Calculated properties

At the DFT (PBEsol) level, Al1 Au1 La1 [Imm2] (at the lattice parameters of LaZnAl) shows a density of electronic states g(E) within roughly 0.4 eV on either side of the Fermi level of 0.641 states/eV per atom, a free-carrier plasma energy averaged over all directions of 3.155 eV and a mean ρ0 × λ over crystal directions of 20.68 10⁻¹⁶ Ω m².
According to DFT (r2SCAN), Co1 Ni1 Pt4 [P4/mmm] has an average volume per atom of 13.9 Å³/atom.
According to SevenNet-0 (machine-learned potential), N3 Ta2 W1 [Amm2] has an enthalpy of formation of -0.70 eV per atom.
According to AM05+SOC, Na2InGaS4 [I-4] has a computed band gap of 2.34 eV.
According to DFT (r2SCAN), Mo2 N2 Ru1 Ti1 [Imm2] has an enthalpy of formation of -0.54 eV per atom.
At the r2SCAN+D3(BJ) level, Hf2 Se6 Ti1 [R-3] (-3% (0001) biaxial strain) shows an out-of-plane strain ε⊥ for the (0001) orientation of 1.370 %.
According to rVV10, Cl2 Pt1 S2 [C2/m] has an average electron effective mass of 1.08 m0.
At the hybrid DFT (HSE06) level, CTiV [P-3m1] (4 + 4 superlattice) shows a computed band gap of 0.00 eV.
At the rVV10 level, Ca1 Cl8 Sr3 [Pm-3m] shows a harmonic mean of the directional hole effective masses of 1.030 m0, a shear modulus (VRH average) of 14.07 GPa, an E_Hill of 37.82 GPa, a highest phonon frequency at q = 0 for the cell used in the calculation of 219.7 cm⁻¹, a SrCl2–CaCl2 mixing energy (Fm-3m endmembers as reference) of 4.904 meV atom⁻¹ and a VRH Poisson's ratio of 0.344.
According to MACE-MPA-0 (machine-learned potential), Hf2S [P63/mmc] (+1.5% biaxial strain in the (0001) plane) has a strain energy Es of 8.870 meV atom⁻¹ and an average in-plane normal stress (+ tensile, − compressive) of 4.659 GPa.
At the TASK level, Cl6 Hg1 In1 Tl1 [P312] shows a harmonic mean of the directional hole effective masses of 1.205 m0.
At the DFT (LDA) level, Cu3Au-type Pt3In shows a density of electronic states g(E) within roughly 0.2 eV on either side of the Fermi level of 0.735 states/eV per atom and a mean Fermi speed of 4.020 10⁵ m/s.